| Crystal | Space group | Functional | Result |
|---|---|---|---|
| neptunium monophosphide | Fm-3m, No. 225 | r²SCAN+rVV10 | ΔE_f -1.41 eV/atom |
| Cl6 Fe1 Mn1 Rh1 | Pnn2, No. 34 | r²SCAN+rVV10 | ΔE_f -1.13 eV/atom |
| Ag1 S1 Tl1 | P4/nmm, No. 129 | r²SCAN+rVV10 | theoretical density 8.24 g/cm³; energy relative to competing phases 10 meV per atom; E_coh per atom 3.14 eV/atom |
| Ge1 Hf2 Ir1 | P21/m, No. 11 | r²SCAN | calculated E_gap 0.00 eV |
| Cl8 S1 | P1, No. 1 | rev-vdW-DF2 | calculated E_gap 2.04 eV |
| B6 Cr1 Fe1 Sc1 | Imm2, No. 44 | PBE | theoretical density 4.68 g/cm³; energy relative to competing phases 76 meV per atom; E_coh per atom 6.14 eV/atom; N(E_F) 0.40 per eV per atom |
| Ba2Mn2CuGaP4 | P-4m2 | r²SCAN | ΔE_f -0.88 eV/atom |
| Cl3 Mn1 P1 Zn2 | Pmm2, No. 25 | r²SCAN | calculated E_gap 0.38 eV |
| LuMn5Bi6 | R-3 | r²SCAN | ΔE_f -0.13 eV/atom |
| MoSi2-type Ti2Zn | - | PBE | bulk modulus 112 GPa |
| LiMnFe2O4 | P-1 | r²SCAN+U | maximum local moment m_max 4.16 μ_B; J_s 0.60 T; energy advantage of parallel spin alignment over the best alternative arrangement -87 meV per magnetic atom |
| Cs2TeSe4 | Cmcm | r²SCAN | volume 36.6 Å^3/atom |